First-principles data

| crystal | symmetry | method | remark | minimum optical phonon frequency ω_min at the Γ point (imaginary modes negative) [1/cm] |
|---|---|---|---|---|
| C3H6CrN2O6 | P21/m | rVV10 | - | -31.01 |
| Na4SeO5 | I4 | MACE-MPA-0 (machine-learned potential) | - | 123.9 |
| Al4Ni3Ru | P4/mmm | rVV10 | - | 152.2 |
| NiCoMnV | Pmmm | PBEsol | doubtful | 199.2 |
| PdNaCsSi2 | P-6m2 | r²SCAN | - | 36.77 |
| Ge4SSeTe2 | C2/m | SevenNet-0 (machine-learned potential) | - | -116.5 |
| NaCs2P | P63/mmc | LDA | doubtful: it relaxed to a cell whose proportions differ from the given one's by over 8% | 45.06 |
| AlGa3Ta4 | Pmm2 | PBEsol | - | 43.35 |